Within DFT (PBEsol), Ni2RuCuAl2 (space group P-4m2) (at 10 GPa) is found to have a density of states within about 0.2 eV of the Fermi level of 0.782 states/eV per atom. Within WC, ordered Hf$_{0.25}$Zr$_{0.25}$Ti$_{0.5}$Si (space group Pmmm) is found to have a density of states within about 0.2 eV of the Fermi level of 0.532 states/eV per atom.